First-principles data

Calculations on an O atom (neighbours Zn at 2.05 Å (which has 5 O), In at 2.14 Å (5 O), In at 2.17 Å (6 O), In at 2.17 Å (5 O); 3.39 Å from the defect) at an O vacancy (charge +2; the missing O was bonded to 3 In and 1 Zn; nearest metals Zn at 1.3 Å, In at 2.3 Å, In at 2.4 Å, In at 2.9 Å and Zn at 3.2 Å) in amorphous In-Zn oxide (In:Zn = 5:1) with LAK ΔSCF on r2SCAN geometries (remark: not checked against measurements; a learned potential made the glass; includes a lasting rearrangement of the glass; without the cell's charged background, about 0.2 eV higher per unit of positive charge) yield an O 1s XPS binding energy shift vs. the mean over O atoms in the defect-free film of 0.45 eV.
With HSE06 ΔSCF on r2SCAN geometries, we obtain for an O atom (neighbours Ga at 1.85 Å (which has 4 O), In at 2.08 Å (4 O), In at 2.16 Å (6 O)) in amorphous indium gallium oxide with an atomic In:Ga ratio of 2:1 (quenched structure 6, no defects) (remark: not checked against measurements; a learned potential made the glass) an O 1s XPS binding energy shift vs. the mean over O atoms in the defect-free film of 0.21 eV.
Calculations on an added O atom (bonded to 4 Hf at 2.02 to 2.59 Å; 2.8 Å into the amorphous HfO2 from the interface) at interstitial O (charge -2; 2.8 Å into the amorphous HfO2 from the interface) in a stack of amorphous HfO2 on amorphous SiO2 with HSE06 ΔSCF (remark: atoms' shifts narrowly missed their lab check; one small model of the interface; includes a wider rearrangement of the stack; atoms move off their sites) yield a ΔBE(O 1s) vs. the interior mean of defect-free amorphous HfO2 of -1.07 eV.
Calculations on an added O atom (bonded to 1 N at 1.49 Å and 1 Ga at 1.79 Å with an angle of 95°; 0.2 Å into the amorphous SiO2 from the interface at the Ga face (0001) of GaN) at a Ga dangling bond (backed by three N) with added O (charge +1; 0.3 Å into the GaN from the interface at the Ga face (0001) of GaN) in a stack of slab of GaN with SiO2-covered polar faces with PBEsol ΔSCF on HSE06 geometries (remark: atoms' shifts narrowly missed their lab check; one small model of the interface) yield a ΔBE(O 1s) vs. the interior mean of defect-free amorphous SiO2 of 0.33 eV, an initial-state (IS) core-level shift ΔEIS of O 1s, with the mean binding energy inside the defect-free amorphous SiO2 taken as zero of 2.02 eV and an O 1s final-state shift, referenced to the mean peak position in the interior of the pristine amorphous SiO2 of -1.69 eV.
Calculations on an O atom (bonded to 2 Hf at 2.03 to 2.17 Å and 1 Ti at 2.15 Å; bonded to the added Ti; 4.3 Å into the amorphous HfO2 from the electrode's outer plane) at Ti on Hf's site (2.1 Å into the amorphous HfO2 from the electrode's outer plane) in a stack of amorphous HfO2 between TiN(001) electrodes with r2SCAN ΔSCF (remark: atoms' shifts narrowly missed their lab check; one small model of the interface; the stack has a lower, rebuilt form; the shift's zero is unsure by a few tenths of an eV) yield an O 1s core-level shift (CLS) referenced to the average binding energy 3 to 5.5 Å from the metal in amorphous HfO2 with the defect absent of -0.30 eV.
With HSE06 ΔSCF on r2SCAN+rVV10 geometries, we obtain for an O atom (bonded to C and Si, and to Zr of the surface; accepting an H bond from O; one of 3 alike) of intact adsorbed Si(nPr)(OMe)3 on ZrO2(-111) (monoclinic, hydroxylated, bridging OH at 4.5 nm⁻²) (adsorbed at a surface density of 0.75 × 10¹⁴ per cm²) (remark: not checked against measurements; a bond of the surface opens) a core-level O 1s binding-energy shift (relative to O bonded to C and Si in gaseous Si(nPr)(OMe)3) of -0.33 eV.
With HSE06 ΔSCF on r2SCAN geometries, we obtain for the Ti-O pair (Ti_In–O_i) in bixbyite indium oxide (charge +1, on the In site with 6 O at 2.13 to 2.23 Å, atom: O with 1 O at 1.47 Å, 1 Ti at 1.98 Å and 1 In at 2.18 Å, part of the defect) (remark: such values missed their lab check) a binding-energy shift of the O 1s photoemission peak from its position in the defect-free material of 2.74 eV.
With PBEsol ΔSCF on HSE06 geometries, we obtain for an O atom (bonded to 3 Zr at 2.06 to 2.13 Å; 3.1 Å from the defect's centre; 5.5 Å into the amorphous Hf0.5Zr0.5O2 from the interface) at interstitial H (charge -2; spin moment 1 μB; 4.5 Å into the amorphous Hf0.5Zr0.5O2 from the interface) in a stack of bilayer of a-Hf0.5Zr0.5O2 on top of a-SiO2 (remark: atoms' shifts narrowly missed their lab check; one small model of the interface; the mean of any spin-split line; includes a wider rearrangement of the stack) a ΔBE(O 1s) vs. the interior mean of defect-free amorphous Hf0.5Zr0.5O2 of -0.46 eV.